Computed values

Cu12In3Sn (space group No. 123)
functional: vdW-DF2
density of states within about 0.4 eV of the Fermi energy: 0.292 states/eV per atom

LaSn (space group No. 63), shear strain of +4.5% between the [100] and [010] directions
functional: DFT (LDA)
density of states within about 0.2 eV of the Fermi energy: 0.799 states/eV per atom
average Fermi velocity: 3.454 10⁵ m/s

Ti5Al3 (space group No. 140), cell parameters taken from Zr5Al3
functional: DFT (r2SCAN)
mean nearest-neighbour (NN) spacing: 2.859 Å
average distance from the Ti site to the atoms in its nearest-neighbour shell: 3.218 Å

ordered Hg0.2Cd0.8S0.6Se0.4 (space group No. 44)
functional: PET-MAD-S 1.6 (machine-learned potential)
remark: without LO-TO splitting
highest Γ-point phonon frequency: 268 cm⁻¹

Cu4ZnCdGe2S2Se6 (space group Cm), at 4.5 GPa
functional: DFT (LDA)
calculated energy gap: 0.16 eV

BaSrPb2Se4 (space group P2/m)
functional: DD-PBE0
calculated energy gap: 2.06 eV

fcc Ti
functional: DFT-PBEsol
density of states within about 0.2 eV of the Fermi energy: 1.653 states/eV per atom
average Fermi velocity: 3.545 10⁵ m/s
Voigt–Reuss–Hill shear modulus: 37.11 GPa
Young's modulus E in the Hill approximation: 100.5 GPa
Voigt-Reuss-Hill Poisson ratio ν_VRH: 0.354
polycrystalline longitudinal sound velocity: 5.867 km s⁻¹
observed: Ti (P63/mmc): shear modulus = 43.8 GPa (293 K), Poisson's ratio = 0.31 (polycrystal, 298 K, typical value, isotropic); Ti (hcp, P63/mmc): Young's modulus = 120 GPa, longitudinal speed of sound = 6260 m/s

Al3BN2P2 (space group No. 156)
functional: DFT (r2SCAN)
E_f: -0.81 eV/atom

MgMnCoPt (space group No. 215)
functional: HSE12
magnetic moment: 1.35 Bohr magnetons per atom

VFeNi4 (space group No. 65), cell parameters taken from VFePd4
functional: MGGAC
calculated energy gap: 0.00 eV

Sc2NiIn8 (space group No. 123)
functional: DFT (r2SCAN)
density of states within about 0.4 eV of the Fermi energy: 0.394 states/eV per atom

KAgMnCl6 (space group No. 149)
functional: r2SCAN+rVV10
magnetic moment: 0.33 Bohr magnetons per atom